{"compound": "Ni3Cu", "space_group": "#59", "method": "MS-B86bl", "remark": "doubtful: it includes the strain energy of another functional's geometry", "ΔEf [eV/atom]": 0.1}
{"compound": "Sc4PbAsTe2", "space_group": "P2/m", "method": "PET-OMat-S (machine-learned potential)", "volume per atom [Å3/atom]": 25}